Compound; Symmetry; Method; Remark; Formation energy [eV per atom]; expt.
titanium(II) sulfide (TiS); Cmcm, No. 63; TPSS; doubtful: it includes the strain energy of another functional's geometry; -1.51; TiS (P63/mmc): formation enthalpy -65 kcal/mol (298 K)
Zr3PtGa5; P-62m, No. 189; vdW-DF-cx; doubtful: it includes the strain energy of another functional's geometry; -0.70; -